Q: What does r2SCAN+rVV10 give for charge-compensated Al-doped tetragonal ZrO2 (P42/nmc) with Al on 12.5% of cation sites and vacancies on 3.12% of O sites (on a (001) polar-phase template at 0% epitaxial strain, in its own energetically favored orientation, one Zr28Al4O62 quasirandom configuration) (remark: not checked against measurements; the tetragonal cell is distorted, and is tetragonal only on average)?
A: The shortest pseudocubic lattice parameter is 5.027 Å, the intermediate pseudocubic lattice parameter is 5.061 Å and the longest pseudocubic lattice constant is 5.243 Å.

Task: estimate the LAK on r2SCAN geometries result for a Zn atom (bonded to 4 O at 1.95 to 2.04 Å) in amorphous Ga-Zn mixed oxide with a molar Ga-to-Zn ratio of 1:2 (defect-free, melt-quenched sample 7) (remark: such values missed their lab check; a learned potential made the glass).
Answer: C_Q (e²qQ/h) of ⁶⁷Zn 20.3 MHz

Q: What does LAK on r2SCAN geometries give for an O atom (bonded to 2 In and 1 Ga; 2.76 Å from the defect) at an O vacancy holding one H (charge -1; as H on metal; the missing O was bonded to 1 In and 2 Ga; nearest metals In at 1.5 Å, Ga at 2.1 Å, Ga at 2.1 Å, In at 3.2 Å and Ga at 3.4 Å) in amorphous In-Ga mixed oxide with a molar In-to-Ga ratio of 2:1 (remark: such values missed their lab check; a learned potential made the glass; the structure isn't a minimum in HSE06; it may ionize in a larger cell; metals trap two of the electrons, and in HSE06 such forms are almost never as stable as charge +1)?
A: The NQCC C_Q for ¹⁷O is 4.89 MHz.

Q: What does DFT-LDA give for KNbO3 perovskite (biaxially strained (110) film, ε = -2%, Amm2 structure, pseudocubic axes a_pc ≤ b_pc) (remark: the same calculation in PBEsol on the r2SCAN+rVV10 structure missed its lab check)?
A: The optical dielectric constant ε_opt (E ∥ a) is 5.60, the optical dielectric constant along the b axis is 5.60 and the cc component of the high-frequency dielectric tensor ε_∞ is 6.04.

Task: estimate the r2SCAN (VASP) result for interstitial Cu atom at an intrinsic stacking fault (ISF) on (111) in carbon in Fd-3m (q = +1) (remark: not checked against measurements).
Answer: ΔE_seg, most favourable site in the fault, negative values favouring segregation -1.180 eV

Task: estimate the r2SCAN on r2SCAN+rVV10 geometries result for a Hf atom (bonded to 4 O, and to 2 O of the surface) of intact adsorbed Hf(OtBu)4 on amorphous Al2O3 surface with OH at an areal density of 7.2 nm⁻² (0.45 nm⁻² coverage) (remark: one small patch, and a learned potential made the glass; the surface is metastable, as it has a lower form; partly dissociated, with a bond stretched by over 18%; a bond of the surface opens).
Answer: Bader atomic charge q(Hf) in the electronic ground state 2.63 e, net Bader charge of the core-ionized hafnium atom, core-hole charge included 2.76 e and change in adsorbate Bader electron population from the ground state to the core-hole state (overestimates electron transfer) 0.18

Q: What does r²SCAN give for an O atom (bonded to 3 Ga; 2.83 Å from the defect) at an O vacancy holding one H (charge +1; as H on metal; the missing O was bonded to 2 Ga and 1 Zn; nearest metals Zn at 1.6 Å, Ga at 1.7 Å, Ga at 3.1 Å, Ga at 3.1 Å and Ga at 3.3 Å) in amorphous In-Ga-Zn-O (In:Ga:Zn = 1:4:1) (remark: such values missed their lab check; a learned potential made the glass)?
A: The NQCC C_Q for ¹⁷O is 6.55 MHz and the quadrupolar asymmetry parameter η_Q is 0.28.

Task: estimate the PBEsol on HSE06 geometries result for B on Si's site next to N on O's site in Si2N2O in Cmc21 (charge +1, spin 1/2, about C1 symmetry, nucleus: O with 2 Si at 1.60 to 1.64 Å, 4.02 Å from the atom with the most spin).
Answer: Fermi contact hyperfine coupling a_iso of ¹⁷O 0.26 MHz, anisotropic ¹⁷O hyperfine coupling constant b (A∥ = a + 2b) -1.95 MHz, ¹⁷O quadrupole coupling constant -5.06 MHz and Voronoi atomic spin population ρ 0.011 electrons

Q: What does r2SCAN+rVV10 give for the etch step HCl(g) → Cl (on 1 Zr) + H (on 1 O), with the surface's Zr-F, Zr-F and Zr-F formed, and F-Zr, Zr-F and Zr-F parted (HCl splitting its H-Cl bond, starting over Zr and O) on fluorinated monoclinic ZrO2(-111), with 18.0 F per nm² (cell area 1.33 nm²) (remark: the surface is metastable, as it has a lower form)?
A: The pre-reaction highest occupied energy level of the slab with respect to vacuum is -9.63 eV, the pre-reaction lowest unoccupied energy level of the slab with respect to vacuum is -4.92 eV and the Δμ_⊥ per cell (initial surface → adsorbed products, outward positive) is -0.22 e Å.

Task: estimate the CCSD(T)//ωB97X-D3(BJ) result for RhCl3 + SiH2Cl2 → RhHCl2 + SiHCl3 (gas-phase ligand exchange) (remark: not checked against measurements; a ground state's spin is unsure; its basis overbinds saddles with such heavy atoms, so the barrier is probably too low).
Answer: enthalpy barrier at 298 K with respect to the free reactants on the singlet potential energy surface -87.9 kJ/mol

Task: estimate the r2SCAN+rVV10 result for wurtzite Al0.67Sc0.33N with 4.17% Hf on the cation sublattice and 4.17% C on the anion sublattice (stress-free, one Al30Sc16Hf2C2N46 SQS, homogeneous ferroelectric reversal along the path through the layered-hexagonal nonpolar reference) (remark: this method missed its lab check; real films switch at far lower fields).
Answer: intrinsic coercive field from max. dE/dP along the path, forward switching 11.4 MV/cm and ideal coercive field from the steepest point of the switching energy profile, backward 10.5 MV/cm

Q: What does HSE give for O-site N near the a-HfO2/a-SiO2 interface (interface 1, depth 1.3 Å into a-HfO2, 3 hafnium neighbors) (remark: one site in one model)?
A: The net spin magnetic moment in charge state 0 is 1 Bohr magnetons, the closest-neighbor bond length of the N atom, to Hf, charge state 0 is 2.138 Å, the intrinsic atomic orbital charge, N atom, q = 0 is -0.69 e and the Hirshfeld spin on the main spin-bearing atom, N, q = 0 is 0.75 Bohr magnetons.